Simulation summary

formula	space group	case	functional	remark	result
orthorhombic AsGaIn4Sb4	Imm2	biaxially strained by -1.2% in the (001) plane	r2SCAN	-	lowest zone-centre optic mode frequency (negative when imaginary) 35.11 cm^-1
rhombohedral Pb2SeSn2Te3	R3m	biaxially strained by -0.5% in the (0001) plane	rev-vdW-DF2	-	ΔE vs. the undeformed cell 0.351 meV per atom; average in-plane stress (tensile positive) -0.336 GPa
orthorhombic BeHgCdTe3 (beryllium mercury cadmium telluride)	Imm2	using the BeHgZnTe3 cell parameters	HSE06	-	average nearest-neighbor distance 2.604 angstrom; average Cd-site bond length (4 nearest neighbors) 2.750 angstrom
rhombohedral Al4As4CdSe	R3m	-	PET-OMat-S (machine-learned potential)	without LO-TO splitting	top zone-centre optical mode 378 cm^-1
rhombohedral GaAlN2 (gallium aluminum nitride)	R3m	biaxially strained by +2% in the (0001) plane	PBEsol	-	mean atomic volume 11.3 Å3/atom
orthorhombic AsGa4PSb2	Pmm2	-	MS1	doubtful: the gap is so narrow that the bands may be inverted	electron band mass 0.03 m0
tetragonal WCo2Ni intermetallic	I4/mmm	-	HISS	-	electronic DOS in a window of about ±0.2 eV centered on the Fermi energy 0.457 states/eV per atom; Fermi-surface average of vF 5.280 10⁵ m/s
orthorhombic BaLiSScSe2	Cmcm	biaxially strained by -1% in the (100) plane	PBEsol	-	lowest zone-centre optic mode frequency (negative when imaginary) 68.50 cm^-1; ε∞ (isotropic average) 7.415; polarization-averaged long-wavelength refractive index 2.723
Si-III	-	biaxially strained by -0.5% in the (111) plane	MS1	-	ΔE vs. the undeformed cell 0.660 meV per atom; average in-plane stress (tensile positive) -1.125 GPa
tetragonal As2Cu2GeSiZr2	P-4m2	-	r2SCAN	-	electronic DOS in a window of about ±0.2 eV centered on the Fermi energy 0.157 states/eV per atom
wolframite-type GaO4Ta	-	biaxially strained by -2.4% in the (001) plane	HSE06	-	mean atomic volume 10.3 Å3/atom
hexagonal Mg2W3O8 (magnesium tungsten oxide)	P6_3mc	-	PBEsol	doubtful: the cells may differ in a second way, such as a distortion that only some of them made, so their differences needn't come from the stated change	calculated direct gap Eg,dir 1.035 eV